First-principles data

Task: estimate the r2SCAN on HSE06 geometries result for the Ti_Hf-Zr_Hf associate in monoclinic hafnia (charge -2, spin 1, about C1 symmetry, nucleus: O with 3 Hf at 2.09 to 2.18 Å and 1 Ti at 2.29 Å, 2.29 Å from the atom with the most spin).
Answer: quadrupole coupling eQVzz/h of ¹⁷O -0.69 MHz and net spin on the atom (in its Voronoi cell) 0.028 electrons

Q: What does r2SCAN on HSE06 geometries give for the point defect Ag_Si in low quartz (silicon dioxide) (charge +1, spin 1, about C1 symmetry, nucleus: O with 1 Si at 1.70 Å and 1 Ag at 2.23 Å, with the most spin) (remark: a lower, rearranged state exists; may be spin-contaminated)?
A: The quadrupole coupling eQVzz/h of ¹⁷O is -12.7 MHz and the net spin on the atom (in its Voronoi cell) is 0.875 electrons.

Task: estimate the HSE06 result for N on O's site next to Y on Hf's site in HfSiO4 (I41/amd) (charge 0, spin 1, about Cs symmetry, nucleus: O with 1 Si at 1.60 Å and 2 Hf at 2.12 to 2.27 Å, 2.7 Å from the atom with the most spin, mean of 2 alike) (remark: the sign means little, as η is near 1).
Answer: quadrupole coupling eQVzz/h of ¹⁷O -2.52 MHz and field-gradient asymmetry η 0.98

Task: estimate the r2SCAN on HSE06 geometries result for the point defect Mo_Ga in monoclinic gallium(III) oxide (charge +2, spin 1/2, on the Ga site with 6 O at a mean 2.00 Å, about Cs symmetry, nucleus: O with 2 Ga at 1.89 to 2.07 Å and 1 Mo at 1.91 Å, 1.91 Å from the atom with the most spin, mean of 2 alike).
Answer: quadrupole coupling eQVzz/h of ¹⁷O -1.95 MHz and net spin on the atom (in its Voronoi cell) 0.043 electrons

Task: estimate the r2SCAN on HSE06 geometries result for Co on Al's site in alpha-Al2O3 (R-3c) (charge -2, spin 1, about C3 symmetry, nucleus: O with 3 Al at 1.78 to 1.90 Å and 1 Co at 2.18 Å, 2.18 Å from the atom with the most spin, mean of 3 alike).
Answer: quadrupole coupling eQVzz/h of ¹⁷O 2.47 MHz and net spin on the atom (in its Voronoi cell) 0.027 electrons

Q: What does r2SCAN on HSE06 geometries give for Sn on Y's site in cubic Y2O3 (Ia-3) (charge -2, spin 1/2, on the Y site with 6 O at a mean 2.28 Å, about C3 symmetry, nucleus: O with 4 Y at 2.25 to 2.29 Å, 3.83 Å from the atom with the most spin, mean of 3 alike) (remark: this charge is never the stable one)?
A: The quadrupole coupling eQVzz/h of ¹⁷O is -0.87 MHz and the net spin on the atom (in its Voronoi cell) is 0.045 electrons.

Task: estimate the r2SCAN on HSE06 geometries result for the point defect Tc_Zr in baddeleyite (zirconium dioxide) (charge 0, spin 3/2, about C1 symmetry, nucleus: O with 1 Tc at 1.94 Å and 2 Zr at 2.07 to 2.18 Å, 1.94 Å from the atom with the most spin).
Answer: quadrupole coupling eQVzz/h of ¹⁷O -2.98 MHz and net spin on the atom (in its Voronoi cell) 0.123 electrons

Task: estimate the r2SCAN on HSE06 geometries result for Hf on In's site next to Li on Zn's site in InGaZnO4 (P2/m) (Ga and Zn ordered in rows, charge +1, spin 1/2, on the In site with 6 O at a mean 2.19 Å, about C1 symmetry, nucleus: O with 2 Ga at 1.97 Å and 1 Li at 2.14 Å, with the most spin).
Answer: quadrupole coupling eQVzz/h of ¹⁷O -8.32 MHz and net spin on the atom (in its Voronoi cell) 0.625 electrons

Q: What does PBEsol on HSE06 geometries give for Ir on Ti's site in rutile TiO2 (P42/mnm) (charge +2, spin 3/2, about D2h symmetry, nucleus: O with 3 Ti at 1.93 to 2.00 Å, 4.56 Å from the atom with the most spin, mean of 8 alike) (remark: the sign means little, as η is near 1)?
A: The quadrupole coupling eQVzz/h of ¹⁷O is -1.04 MHz.

Task: estimate the r2SCAN on HSE06 geometries result for Ru on Ge's site in rutile GeO2 (P42/mnm) (charge 0, spin 1, about D2h symmetry, nucleus: O with 2 Ge at 1.86 to 1.90 Å and 1 Ru at 1.95 Å, 1.95 Å from the atom with the most spin, mean of 4 alike).
Answer: quadrupole coupling eQVzz/h of ¹⁷O 6.23 MHz and net spin on the atom (in its Voronoi cell) 0.085 electrons

Q: What does r2SCAN on HSE06 geometries give for Hg on Ti's site in tetragonal SrTiO3 (I4/mcm) (charge -1, spin 1/2, about C1 symmetry, nucleus: O with 1 Ti at 1.76 Å, 1 Hg at 2.26 Å and 3 Sr at 2.48 to 2.88 Å, 2.26 Å from the atom with the most spin) (remark: this charge is never the stable one; some of the distortion may be the host's own)?
A: The quadrupole coupling eQVzz/h of ¹⁷O is 1.01 MHz and the net spin on the atom (in its Voronoi cell) is -0.005 electrons.

Task: estimate the r2SCAN on HSE06 geometries result for Hf on La's site next to a vacancy of La in hexagonal La2O3 (P-3m1) (charge +1, spin 1/2, about C1 symmetry, nucleus: O with 1 O at 1.33 Å and 2 La at 2.63 to 2.79 Å, part of the defect and with the most spin) (remark: a lower, rearranged state exists).
Answer: quadrupole coupling eQVzz/h of ¹⁷O 16.3 MHz and net spin on the atom (in its Voronoi cell) 0.531 electrons

Q: What does r2SCAN on HSE06 geometries give for the point defect Na_Mg in B1 magnesia (charge 0, spin 1/2, about Cs symmetry, nucleus: O with 6 Mg at 2.09 to 2.14 Å, 2.88 Å from the atom with the most spin) (remark: HSE06, which gave the structure, may spread the hole too far; its structure isn't quite that of the measured centre)?
A: The quadrupole coupling eQVzz/h of ¹⁷O is -0.84 MHz and the net spin on the atom (in its Voronoi cell) is 0.049 electrons.

Q: What does r2SCAN on HSE06 geometries give for Au on Hf's site in HfZrO4 (Pc) (polar orthorhombic phase, Hf and Zr in alternate (001) planes, charge 0, spin 1/2, about C1 symmetry, nucleus: O with 2 Zr at 2.06 to 2.13 Å and 1 Au at 2.20 Å, with the most spin)?
A: The quadrupole coupling eQVzz/h of ¹⁷O is -8.19 MHz and the net spin on the atom (in its Voronoi cell) is 0.400 electrons.

Q: What does DD-PBE0 on HSE06 geometries give for the Ge_C-O_C associate in carbon (Fd-3m) (charge -1, spin 1/2, about C1 symmetry, nucleus: O with 1 C at 1.31 Å and 1 Ge at 1.71 Å, part of the defect, 1.88 Å from the atom with the most spin) (remark: the sign means little, as η is near 1)?
A: The quadrupole coupling eQVzz/h of ¹⁷O is -9.03 MHz.